We ran PBEsol ΔSCF on r²SCAN+rVV10 geometries on an N atom (in C9H17N2O3Ti; bonded to 2 C and Ti; one of 2 alike) of the adsorbed product of the step O-Ti(C5H5)(NMe2)2* + O3 → O-Ti(NMe2)2(C5H5O3)* (earlier: TiCp(NMe2)3 binds at O-H and loses NMe2 as HNMe2) on α-cristobalite SiO2(101) with 4.9 single silanols per nm² (coverage 0.61 per nm²) (remark: not checked against measurements; the product may have lower forms) and found that its core-level N 1s binding-energy shift (relative to N bonded to 2 C and Ti in gaseous TiCp(NMe2)3) is 0.90 eV.